Calculated properties

- Al3GaP2Br2, sheet: PBEsol average nearest-neighbor distance 2.460 Å, out-of-plane distance between the outermost atoms 8.694 Å, lattice constant a 3.507 Å, length of lattice vector b 4.930 Å, average nearest-neighbor distance around Al (CN = 4) 2.491 Å, average nearest-neighbor distance around Ga (CN = 4) 2.440 Å
- WGeSi, (001) film, about 12 Å thick ({101} on the underlying tetragonal axes), with Ta for the outermost Ge: LDA vacuum work function 3.92 eV
- CdZn5S4Te2 in Cm: Stillinger-Weber (force field) V/N 23.5 Å3/atom
- BiYO3 (11-20) surface in P3m1, #156, 7.5 Å thick film: PBE VBM depth below vacuum 4.36 eV
- BiSbTeSe2, 2D sheet: revPBE+D3(BJ) (remark: doubtful) VBM depth below vacuum 5.55 eV
- TiW7 in Cmmm, Ta substituting for W (site 1 of 4), 3.57% Ta: PBEsol DOS near EF (about ±0.4 eV) 0.586 states/eV per atom
- HfTiN2 (100) surface in P4/nmm, #129, 7.8 Å thick film: rev-vdW-DF2 vacuum work function 3.81 eV
- InGaSSe in R3m, #160, 2D sheet, 3-layer-thick film: PBE+D3 (remark: doubtful: the cell may not be fully relaxed) VBM depth below vacuum 5.57 eV